{"formula": "Mg2CdZn2Se5", "sg": "I-4m2", "case": "(100) surface, 4.1 Å film", "xc": "HSE06", "average nearest-neighbor distance [angstrom]": 2.442, "extent of the slab's atomic coordinates along the surface normal [angstrom]": 3.127, "shortest interatomic distance [angstrom]": 2.373}
{"formula": "Ga3BNAs3", "sg": "Cm", "case": "(010) surface, 7.3 Å film", "xc": "r²SCAN", "average nearest-neighbor distance [angstrom]": 1.998, "extent of the slab's atomic coordinates along the surface normal [angstrom]": 6.735, "shortest interatomic distance [angstrom]": 1.409}
{"formula": "(110) ordered PbS0.5Se0.5 surface", "sg": "P4/nmm", "case": "12.3 Å film", "xc": "HSE06", "average nearest-neighbor distance [angstrom]": 2.754, "extent of the slab's atomic coordinates along the surface normal [angstrom]": 9.101, "shortest interatomic distance [angstrom]": 2.674}
{"formula": "TaNb2", "case": "(001) film, about 10 Å thick, with V for the outermost Nb", "xc": "PBEsol", "average nearest-neighbor distance [angstrom]": 2.706, "distance between the outermost atomic planes [angstrom]": 7.511, "nearest-neighbour distance from a substitution site to the rest of the slab [angstrom]": 2.639}
{"formula": "Hf4CuGa", "sg": "P4/mcc", "case": "(101) surface, 4.0 Å film", "xc": "r²SCAN", "average nearest-neighbor distance [angstrom]": 2.688, "extent of the slab's atomic coordinates along the surface normal [angstrom]": 2.527, "shortest interatomic distance [angstrom]": 2.520}
{"formula": "(010) Y2CoSi2 surface", "sg": "C2/m", "case": "4.1 Å film", "xc": "r²SCAN", "average nearest-neighbor distance [angstrom]": 2.495, "extent of the slab's atomic coordinates along the surface normal [angstrom]": 2.428, "shortest interatomic distance [angstrom]": 2.263}
{"formula": "(100) NiAl2 surface", "sg": "I4/mmm", "case": "6.0 Å film", "xc": "r²SCAN", "average nearest-neighbor distance [angstrom]": 2.383, "extent of the slab's atomic coordinates along the surface normal [angstrom]": 4.582, "shortest interatomic distance [angstrom]": 2.320}
{"formula": "SrB2C2", "case": "(100)-oriented film, about 8 Å thick ({110} on the underlying tetragonal axes), with Al for the outermost B", "xc": "PBEsol", "average nearest-neighbor distance [angstrom]": 1.802, "distance between the outermost atomic planes [angstrom]": 7.525, "nearest-neighbour distance from a substitution site to the rest of the slab [angstrom]": 1.862}
{"formula": "(100) Pd7Cu5 surface", "sg": "C2/m", "case": "7.2 Å film", "xc": "r²SCAN", "remark": "doubtful: the cells may differ in a second way, such as a distortion that only some of them made, so their differences needn't come from the stated change", "average nearest-neighbor distance [angstrom]": 2.561, "extent of the slab's atomic coordinates along the surface normal [angstrom]": 5.597, "shortest interatomic distance [angstrom]": 2.506}
{"formula": "GaSF", "sg": "R3m", "case": "sheet, 1 layer", "xc": "r2SCAN+D3(BJ)", "average nearest-neighbor distance [angstrom]": 1.916, "distance between the outermost atomic planes [angstrom]": 2.703, "unit-cell parameter a [angstrom]": 3.620}
{"formula": "cesium dibromoiodate(I) (CsIBr2)", "sg": "R-3m", "case": "(11-20) face, 9.6 Å film", "xc": "HSE06", "average nearest-neighbor distance [angstrom]": 2.967, "extent of the slab's atomic coordinates along the surface normal [angstrom]": 7.024, "shortest interatomic distance [angstrom]": 2.698}
{"formula": "(11-20) LaIrAs2 surface", "sg": "R-3m", "case": "4.1 Å film", "xc": "r²SCAN", "average nearest-neighbor distance [angstrom]": 2.554, "extent of the slab's atomic coordinates along the surface normal [angstrom]": 2.429, "shortest interatomic distance [angstrom]": 2.406}
{"formula": "(10-11) hexagonal close-packed nickel surface", "case": "3.7 Å film", "xc": "PBEsol", "average nearest-neighbor distance [angstrom]": 2.364, "extent of the slab's atomic coordinates along the surface normal [angstrom]": 2.048, "shortest interatomic distance [angstrom]": 2.307}
{"formula": "(100) Au2Cu2Sn surface", "sg": "P4/mbm", "case": "3.5 Å film", "xc": "r²SCAN", "average nearest-neighbor distance [angstrom]": 2.547, "extent of the slab's atomic coordinates along the surface normal [angstrom]": 2.350, "shortest interatomic distance [angstrom]": 2.456}
{"formula": "(110) BaScAuTe3 surface", "sg": "P2_1/m", "case": "11.5 Å film", "xc": "HSE06", "average nearest-neighbor distance [angstrom]": 2.894, "extent of the slab's atomic coordinates along the surface normal [angstrom]": 10.93, "shortest interatomic distance [angstrom]": 2.700}
{"formula": "sodium monophosphide (NaP)", "sg": "P2_12_12_1", "case": "(001) face, 5.0 Å film", "xc": "HSE06", "average nearest-neighbor distance [angstrom]": 2.531, "extent of the slab's atomic coordinates along the surface normal [angstrom]": 4.088, "shortest interatomic distance [angstrom]": 2.236}